compound & space group & case & theory & root-mean-square displacement of atoms from their ideal lattice positions [Å] & ε₁,max over all cells, relative to the perfect crystal at equal volume, ±2 points [%] \\
\hline
cubic AlRh & Pm$\bar{3}$m & random distribution of W on the Rh sublattice, Rh-site fraction 6%, overall site fraction 2.8/100 & DFT (PBEsol) & 0.04 & 0.3 \\